crystal	case	theory	equilibrium length of the product's newly created B-O bond [angstrom]	equilibrium length of the product's newly created H-O bond [angstrom]
α-cristobalite SiO2(101) with 4.9 single silanols per nm²	reaction O-BCl(OH)* + H2O → O-B(OH)2* + HCl (co-reactant's ligand exchange; following O-H* + BCl3 → O-BCl2* + HCl and then O-BCl2* + H2O → O-BCl(OH)* + HCl; the grafted B is bonded to one O of the surface), 1.63 nm² cell	r2SCAN+rVV10	1.37	0.97